Q: What does rev-vdW-DF2 give for AlB5As6 (space group Amm2)?
A: The mean atomic volume is 19 Å³/atom.

Task: estimate the r2SCAN meta-GGA result for Pb3HfZr2Se9 (space group P3m1) (at 1 GPa).
Answer: (V − V_0)/V_0 -1.868 %

Task: estimate the rev-vdW-DF2 result for HfTi3NbN5 (space group I4mm) (remark: doubtful: it includes the strain energy of another functional's geometry).
Answer: formation energy -1.8 eV atom⁻¹

Q: What does DFT (PBEsol) give for LaTi2S4I (space group P4/mmm)?
A: The mean atomic volume is 26 Å³/atom.